DFT results

Q: What does r²SCAN give for MgZnTiO4 in P4322?
A: The formation energy is -2.79 eV/atom.

Task: estimate the r²SCAN result for Li2EuRh2 in I4/mmm.
Answer: formation energy -0.04 eV/atom